Simulation summary

| compound | case | method | remark | result |
|---|---|---|---|---|
| In₀.₅Ga₀.₅As(110) (clean surface) | F atom (bonded to In of the surface) of reacted SF6 (split into F3S (with no bond to the surface), F (on In), F (on As) and F (on Ga)), θ = 0.69 nm⁻² | r²SCAN ΔSCF on r²SCAN+rVV10 geometries | its lab check passed, but had no case like this; the alloy is an ordered stand-in; other products may be lower | BE(F 1s) relative to E_vac of the surface prior to adsorption (single-line experimental calibration) 689.20 eV |
| HfO₂ (amorphous) on WSe₂ (monolayer) | added F atom (bonded to 1 Hf at 1.94 Å; 0.1 Å into the monolayer WSe2 from the interface) at a Se vacancy with added 2 F (charge 0; 1.3 Å into the monolayer WSe2 from the interface) in a stack | PBEsol ΔSCF on HSE06+D3(BJ) geometries | atoms' shifts narrowly missed their lab check; one small model of the interface | F 1s binding energy referenced to the valence band maximum of monolayer WSe₂, single-line calibrated 683.56 eV |
| GeO2 on Ge(001) (model 2) | added F atom (bonded to 1 Ge at 1.73 Å; 2.5 Å into the amorphous GeO2 from the interface) at a Ge dangling bond (backed by two O and one Ge) with added F (charge 0; 1.7 Å into the amorphous GeO2 from the interface) in a stack | r²SCAN ΔSCF on HSE06 geometries | atoms' shifts narrowly missed their lab check; one small model of the interface | F 1s BE (vs. Ge VBM, calibrated to one measured peak) 684.47 eV |
| clean monoclinic ZrO₂(-111) slab | F atom (in F3S; bonded to S, and to Zr of the surface; F-S 1.81 Å, F-surface Zr 2.29 Å) of reacted SF4 (split into F3S (on O and Zr) and F (on Zr)), θ = 0.75 nm⁻² | r²SCAN ΔSCF on r²SCAN+rVV10 geometries | its lab check passed, but had no case like this; other products may be lower | BE(F 1s) relative to E_vac of the surface prior to adsorption (single-line experimental calibration) 690.89 eV |